[r2SCAN+rVV10//rev-vdW-DF2] dissociation of adsorbed MoCl4 into adsorbed MoCl3 and Cl on Zn-precovered Mo(110) (14.3 Zn atoms per nm²), simulation cell of 1.12 nm² in the surface plane (remark: the same calculation in rev-vdW-DF2 missed its lab check on clean surfaces' barriers): transition-state energy relative to the adsorbed reactant = 1.00 eV, transition-state energy relative to the gas-phase reactant = -1.86 eV, ΔΔE_TS (covered − clean, each vs. gas phase) = 3.87 eV
[r2SCAN+rVV10//rev-vdW-DF2] cyclo[C(C(C)(CH))CCC(CH3)(O)CHCH]_ad → cyclo[C(C(C)2)CCC(CH3)(O)CHCH]_ad + H_ad on the (10-11) surface of Ru (remark: the same calculation in rev-vdW-DF2 missed its lab check): transition-state energy relative to the adsorbed reactant = 0.94 eV
[rev-vdW-DF2] reaction Rh(acac)(CO)2* → Rh(CO)2* + acac* on Rh(111) precovered with 5.1 O per nm², 1.57 nm² cell, acac: acetylacetonate (remark: this method missed its lab check on clean surfaces' barriers; the barrier may be too high, as the path starts above the reactants' lowest state): transition-state energy relative to the adsorbed reactant = 1.41 eV, transition-state energy relative to the gas-phase reactant = -1.14 eV, ΔΔE_TS (covered − clean, each vs. gas phase) = 1.18 eV
[optB88-vdW//rev-vdW-DF2] the reaction Ir(acac)(CO)2* → Ir(CH3C(O)CC(CH3)O)(CO)2* + H* on Ir(111) precovered with 5.6 CO per nm², 1.61 nm² cell, acac: acetylacetonate (remark: the same calculation in rev-vdW-DF2 missed its lab check on clean surfaces' barriers): transition-state energy relative to the adsorbed reactant = 1.34 eV, Ea of the reverse step, with the products adsorbed apart as the reference = 1.62 eV, transition-state energy relative to the gas-phase reactant = -0.82 eV
[RPBE//rev-vdW-DF2] elementary step *CH2NH2 → *CHNH2 + *H on tetragonal-phase MoSi2(110) with mixed Mo/Si termination: transition-state energy relative to the adsorbed reactant = 0.98 eV